{"compound": "Ag2CdSiSe4", "space_group": "Pmn21", "method": "MACE-MPA-0+D3(BJ) (machine-learned potential)", "volume [Å³ per atom]": 25}
{"compound": "In₆P₃NSb₂", "space_group": "P3m1", "method": "PET-MAD-S 1.6 (machine-learned potential)", "G_VRH [GPa]": 23.44, "Young's modulus (Voigt–Reuss–Hill average) [GPa]": 62.11, "elastic modulus C11 [GPa]": 88.09, "elastic modulus C12 [GPa]": 43.65, "elastic modulus C13 [GPa]": 38.18, "elastic modulus C33 [GPa]": 118.3}
{"compound": "NiAs-type IrSn", "system": "at 6 GPa", "method": "r2SCAN", "lattice parameter a [angstrom]": 3.943, "c lattice constant [angstrom]": 5.603, "density [g/cm³]": 13.69, "mean nearest-neighbour distance [angstrom]": 2.673, "minimum distance from Sn to its nearest neighbors [angstrom]": 2.673, "distance from Sn to its farthest first-shell neighbor [angstrom]": 2.673, "experimental value": "IrSn (NiAs type, P63/mmc) at ambient pressure: a = 3.98, c = 5.56 Å"}
{"compound": "V3BC3", "space_group": "Imm2", "method": "BEEF-vdW", "density of states N(E) averaged over approximately EF ± 0.2 eV [states/eV per atom]": 0.708}
{"compound": "Sc₄LiZnGa₂", "space_group": "P4/mmm", "method": "PBEsol", "enthalpy of formation [eV per atom]": -0.5}
{"compound": "La₃Tl", "space_group": "Pm-3m", "method": "HSE06", "density of states N(E) averaged over approximately EF ± 0.2 eV [states/eV per atom]": 1.141, "mean magnitude of the group velocity on the Fermi surface [10⁵ m/s]": 3.407}
{"compound": "ZrCr₄Co", "space_group": "P4/mmm", "method": "SevenNet-l3i5 (machine-learned potential)", "volume [Å³ per atom]": 14}
{"compound": "SrBi₂S₄", "space_group": "R3m", "method": "SG4", "remark": "doubtful: it includes the strain energy of another functional's geometry", "enthalpy of formation [eV per atom]": -0.6}